compound	method	remark	result
melt-quenched amorphous FeNbB (atomic ratio Fe:Nb:B = 70:5:25)	DFT-r2SCAN	a learned potential made the glass	density ρ 7.368 g/cm3; average coordination number 12.1; avg. bond length 2.465 Å; formation energy per atom (E_form) -0.0120 eV/atom
amorphous Ti60W40 oxide	r2SCAN+rVV10	a learned potential made the glass	density ρ 4.723 g/cm3; elastic modulus 57.3 GPa; average coordination number of the cations 5.22; avg. bond length 1.884 Å; formation energy per atom (E_form) -2.76 eV/atom
glassy Al26.3Mg14Si2.1O57.6	r2SCAN+rVV10	a learned potential made the glass	density ρ 2.975 g/cm3; elastic modulus 120 GPa; average coordination number of the cations 4.43; avg. bond length 1.867 Å; formation energy per atom (E_form) -3.12 eV/atom
amorphous Ge40S36Se24	r2SCAN+rVV10	a learned potential made the glass	density ρ 3.701 g/cm3; elastic modulus 23.7 GPa; average coordination number 2.78; avg. bond length 2.331 Å; formation energy per atom (E_form) -0.215 eV/atom
glassy Al31.3Ca4.8Si4O59.8	r2SCAN+rVV10	a learned potential made the glass	density ρ 3.047 g/cm3; elastic modulus 129 GPa; average coordination number of the cations 4.66; avg. bond length 1.885 Å; formation energy per atom (E_form) -3.22 eV/atom
glassy Sr14.1Ta11.2Zr10.8O63.8	r2SCAN+rVV10	a learned potential made the glass	density ρ 5.894 g/cm3; elastic modulus 78.7 GPa; average coordination number of the cations 6.33; avg. bond length 2.279 Å; formation energy per atom (E_form) -3.37 eV/atom
glassy Si–Y–B–O–N (30.2 at.% Si, 7.1 at.% Y, 2 at.% B, 34.7 at.% O and 26.1 at.% N)	r2SCAN+rVV10	a learned potential made the glass	density ρ 3.156 g/cm3; elastic modulus 124 GPa; average coordination number of the cations 4.37; avg. bond length 1.855 Å; formation energy per atom (E_form) -2.22 eV/atom
glassy Hf16.2Sc16.2Y4.4O63.2	r2SCAN+rVV10	a learned potential made the glass	density ρ 6.686 g/cm3; elastic modulus 136 GPa; average coordination number of the cations 6.15; avg. bond length 2.133 Å; formation energy per atom (E_form) -3.77 eV/atom
glassy GeSiTeSe (atomic ratio Ge:Si:Te:Se = 24:10:25:41)	r2SCAN+rVV10	a learned potential made the glass	density ρ 4.426 g/cm3; elastic modulus 18.2 GPa; average coordination number 2.70; avg. bond length 2.458 Å; formation energy per atom (E_form) -0.155 eV/atom
glassy GaInSe (atomic ratio Ga:In:Se = 13:9:78)	r2SCAN+rVV10	a learned potential made the glass	density ρ 4.697 g/cm3; elastic modulus 21.9 GPa; avg. bond length 2.488 Å; formation energy per atom (E_form) -0.268 eV/atom
amorphous Al74Ge15Nb11 oxide	r2SCAN+rVV10	a learned potential made the glass	density ρ 3.683 g/cm3; elastic modulus 142 GPa; average coordination number of the cations 4.78; avg. bond length 1.838 Å; formation energy per atom (E_form) -2.92 eV/atom
glassy Hf26.2Mg8.4Sc1.8O63.6	r2SCAN+rVV10	a learned potential made the glass	density ρ 8.184 g/cm3; elastic modulus 144 GPa; average coordination number of the cations 6.01; avg. bond length 2.093 Å; formation energy per atom (E_form) -3.60 eV/atom